1. trigonal Ga6TeSe5 (P3m1), Fe(Ga) defect (site 1 of 6), 1 in 18: r2SCAN+D3(BJ) calculated widest gap near the Fermi level 0.472 eV, calculated gap between filled and empty levels 0.000 eV